DFT results

| crystal | case | theory | remark | result |
|---|---|---|---|---|
| H₂(ads) → 2 H(ads) on acac-covered Rh(111) (1.3 ligands nm⁻²) | 1.57 nm² cell, acac: acetylacetonate | harmonic transition-state theory on rev-vdW-DF2 | this method missed its lab check on clean surfaces' barriers | log10 of the backward rate constant in s⁻¹ (300 °C, per site at unit coverages) 8.5; log10 of the reaction probability per collision from the gas (300 °C, if the layer doesn't block it) 0.0 |
| elementary step *SiCl₃N(CH₃)₂ → *SiCl₂N(CH₃)₂ + *Cl on the Si/Ti-terminated (131) facet of TiSi₂ (C54 structure, a < b < c) | - | harmonic transition-state theory on RPBE//rev-vdW-DF2 | - | log10 of the backward rate constant in s⁻¹ (300 °C, per site at unit coverages) -8.7; log10 of the reaction probability per collision from the gas (300 °C) -11.5 |
| SiHF₂(ads) → SiHF(ads) + F(ads) on hexagonal MoSi₂(101̄1) (Si termination) | - | harmonic transition-state theory on optB88-vdW//rev-vdW-DF2 | the same calculation in rev-vdW-DF2 missed its lab check on barriers | log10 of the backward rate constant in s⁻¹ (300 °C, per site at unit coverages) 10.3 |
| bond scission in CHC* to give CH* and a carbon adatom on Mo(110) with a pre-existing oxygen adlayer of 6.2 atoms per nm² | simulation cell of 1.12 nm² in the surface plane | harmonic transition-state theory on rev-vdW-DF2 | this method missed its lab check on clean surfaces' barriers; the layer rearranges into a higher form than its reference, and a lower one may exist | log10 of the backward rate constant in s⁻¹ (300 °C, per site at unit coverages) -1.7 |
| the reaction Ru(dmbd)(CO)2* → Ru(CO)2* + dmbd* on Ru(10-15) | dmbd: 2,3-dimethylbutadiene | harmonic transition-state theory on rev-vdW-DF2 | this method missed its lab check on barriers | log10 of the backward rate constant in s⁻¹ (300 °C, per site at unit coverages) 6.4 |
| AlH(CH₃)₂* + TaCl₅* -> AlH(CH₃)₂Cl* + TaCl₄* on Al-terminated Al₃Ta (110) | - | harmonic transition-state theory on optB88-vdW//rev-vdW-DF2 | the same calculation in rev-vdW-DF2 missed its lab check on barriers; the program warned about an electronic state | log10 of the backward rate constant in s⁻¹ (300 °C, per site at unit coverages) -1.0 |
| reaction tmeda* → CH3N(CH3)CH2CHN(CH3)CH3* + H* on Si-terminated NiSi2(111) | tmeda: tetramethylethylenediamine | harmonic transition-state theory on RPBE//rev-vdW-DF2 | the barrier may be too low, as DFT didn't follow the whole path | log10 of the backward rate constant in s⁻¹ (300 °C, per site at unit coverages) 4.4; log10 of the reaction probability per collision from the gas (300 °C) -16.3 |
| the reaction AlCl3* → AlCl2* + Cl* on W(110) | - | harmonic transition-state theory on RPBE//rev-vdW-DF2 | a pose with a barely broken bond is lower; it probably has a faster way to split | log10 of the backward rate constant in s⁻¹ (300 °C, per site at unit coverages) 11.9 |
| reaction Rh(CH3CH(CH2)CH3)(PF3)2* → Rh(CH3C(CH2)CH3)(PF3)2* + H* on Al/Rh-terminated RhAl(110) | - | harmonic transition-state theory on RPBE//rev-vdW-DF2 | a bond is so stretched that an adsorbate may be little more than its pieces; further bonds break past the saddle | log10 of the backward rate constant in s⁻¹ (300 °C, per site at unit coverages) 4.3 |
| surface reaction Al(C₂H₅)₂* + TiBr₄* → Al(C₂H₅)₂Br* + TiBr₃* on the Al-terminated γ-TiAl(110) surface | - | harmonic transition-state theory on rev-vdW-DF2 | this method missed its lab check on barriers; the program warned about an electronic state; a reactant or product has no intact minimum | log10 of the backward rate constant in s⁻¹ (300 °C, per site at unit coverages) 11.8 |